Ti3NSe3 (P21/m) by DFT (r2SCAN) => density of states at the Fermi level 0.36 per eV per atom
Tm5S7 (C2/m, no. 12) by DFT (r2SCAN) => density of states at the Fermi level 0.11 per eV per atom